Task: estimate the RPBE at r2SCAN's lattice result for a silicon–hafnium defect pair (Si_Al–Hf_Al) in wurtzite AlN (P6_3mc) (C1 geometry, q = 0).
Answer: interatomic distance d_Si–N from the defect Si, averaged over 3 adjacent N atoms 1.833 Å